First-principles data

Crystal & Space group & System & Theory & Calculated E$_{gap}$ [eV] \\
\hline
InGaPAs(11$\bar{2}$0) & R3m & t$_{film}$ = 6.2 Å & HSE06@PBE & 1.11 \\
Si$_2$GeO$_6$ & C2 & - & PBE0@PBE & 7.47 \\